Calculated properties

Calculations on Bi₃La₅(0001) [P6₃/mcm] (a half-occupied layer of La termination above La₃Bi₃) with r²SCAN+rVV10 yield a mean tensile surface stress (τ11 + τ22)/2 of 0.9 N/m.
With DFT (r2SCAN), we obtain for the (01-12) surface of LaGaN [R-3m] (ending in La over Ga) a mean tensile surface stress (τ11 + τ22)/2 of 0.8 N/m.
With DFT (r2SCAN), we obtain for the (011) surface of Ag2Cu(NO3)4 [P-1] (ending in 2 O over O) a mean tensile surface stress (τ11 + τ22)/2 of 0.0 N/m.
With DFT (r2SCAN), we obtain for Cu₂ErSi₂(101) [I4/mmm] (a half-occupied layer of Er termination above Cu) a mean tensile surface stress (τ11 + τ22)/2 of 0.6 N/m.
With DFT (r2SCAN), we obtain for MoNb₂Rh(001) [P4/mmm] (a half-occupied layer of Rh termination above Nb) a mean tensile surface stress (τ11 + τ22)/2 of 2.5 N/m.
Calculations on the (100) surface of NiAsSe [P213] (ending in AsSe over 2 Ni) with DFT (r2SCAN) yield a mean tensile surface stress (τ11 + τ22)/2 of 2.2 N/m.
With DFT (r2SCAN), we obtain for the (100) surface of C15 CaNi2 [Fd-3m] (ending in half a plane of Ca over 2 Ni) a mean tensile surface stress (τ11 + τ22)/2 of 1.4 N/m.
With DFT (r2SCAN), we obtain for B₃CoMo₃(100) [Cmcm] (B3CoMo3 termination above B3CoMo3) a mean tensile surface stress (τ11 + τ22)/2 of 2.9 N/m.
With r²SCAN+rVV10, we obtain for chalcopyrite GeSb₂Zn(110) (GeSb2Zn termination above GeSb2Zn) a mean tensile surface stress (τ11 + τ22)/2 of 0.6 N/m.
With DFT (r2SCAN), we obtain for Ga₉Pd₂Yb₃(011) [Immm] (a half-occupied layer of Ga termination above Ga and Pd) a mean tensile surface stress (τ11 + τ22)/2 of 0.6 N/m.
With r²SCAN+rVV10, we obtain for Ba₂OSnSr(011) [Imma] (a half-occupied layer of O termination above 2 Ba) a mean tensile surface stress (τ11 + τ22)/2 of 0.0 N/m.
With DFT (r2SCAN), we obtain for Ge₂Sc₅Te₂(100) [Cmce] (Te termination above 2 Sc) a mean tensile surface stress (τ11 + τ22)/2 of 1.5 N/m.